Calculated properties

PBE0-D3(BJ)//ωB97X-D3(BJ) run on gas-phase ion-pair formation e⁻ + 1,3,5-C6H3F3 → C6H3F2⁺ (SMILES Fc1c[c]cc(F)c1) + F⁻ + e⁻, parent molecule: 1,3,5-trifluorobenzene (remark: not checked against measurements) finished: reaction threshold energy from thermochemistry at 0 K = 11.09 eV
r2SCAN-D4//ωB97X-D3(BJ) run on dissociative electron ionisation of an isolated WCl₅(NH₂) molecule into WCl₄(NH₂)⁺, atomic chlorine and 2 outgoing electrons (remark: not checked against measurements) finished: reaction threshold energy from thermochemistry at 0 K = 10.28 eV
B2GP-PLYP-D3(BJ)//ωB97X-D3(BJ) run on gas-phase dissociative electron attachment e⁻ + ZrF(NMe2) → ZrF⁻ + NMe2 (remark: not checked against measurements; a ground state's spin is unsure; spin-contaminated) finished: reaction threshold energy from thermochemistry at 0 K = 3.20 eV
CCSD(T)//ωB97X-D3(BJ) run on electron-induced heterolytic cleavage CrO₂Br → CrOBr⁺ + O⁻ in the gas phase (remark: not checked against measurements; some of this molecule's thresholds have a large triples correction; spin-contaminated; a ground state's spin is unsure) finished: reaction threshold energy from thermochemistry at 0 K = 12.42 eV
PBE0-D3(BJ)//ωB97X-D3(BJ) run on gas-phase ion-pair formation e⁻ + SiHMeCl → SiMeCl⁺ + H⁻ + e⁻ (remark: not checked against measurements) finished: reaction threshold energy from thermochemistry at 0 K = 10.32 eV
r2SCAN-D4//ωB97X-D3(BJ) run on electron-induced cleavage of a free FeH(CO)₂ molecule into neutral FeH(CO), the CO⁺ fragment ion and 2 outgoing electrons (remark: not checked against measurements; a ground state's spin is unsure) finished: reaction threshold energy from thermochemistry at 0 K = 14.79 eV
CCSD(T)//ωB97X-D3(BJ) run on dissociative electron ionisation of an isolated BHCl molecule giving neutral BH, Cl⁺ and 2 outgoing electrons (remark: not checked against measurements) finished: reaction threshold energy from thermochemistry at 0 K = 17.18 eV
r2SCAN-D4//ωB97X-D3(BJ) run on gas-phase dissociative electron attachment e⁻ + Zr(OiPr)4 → Zr(OiPr)3 + OiPr⁻ (remark: not checked against measurements) finished: reaction threshold energy from thermochemistry at 0 K = 3.04 eV
r2SCAN-D4//ωB97X-D3(BJ) run on gas-phase dissociative ionization e⁻ + SnCl2(SMe2) → SnCl(SMe2) + Cl⁺ + 2 e⁻ (remark: not checked against measurements) finished: reaction threshold energy from thermochemistry at 0 K = 17.07 eV
B2GP-PLYP-D3(BJ)//ωB97X-D3(BJ) run on gas-phase dissociative electron attachment e⁻ + GaH2(NHMe) → GaH2 + NHMe⁻ (remark: not checked against measurements) finished: reaction threshold energy from thermochemistry at 0 K = 3.38 eV
B2GP-PLYP-D3(BJ)//ωB97X-D3(BJ) run on the gas-phase dissociative ionization e⁻ + cyclopentanone → C5H7O⁺ (SMILES O=C1[CH]CCC1) (rearranged) + H + 2 e⁻ (remark: this method's mean absolute error is over its lab check's limit) finished: reaction threshold energy from thermochemistry at 0 K = 11.20 eV
ωB97M-V//ωB97X-D3(BJ) run on the gas-phase dissociative electron attachment e⁻ + HfClBr2 → HfBr2⁻ + Cl (remark: not checked against measurements) finished: reaction threshold energy from thermochemistry at 0 K = 3.70 eV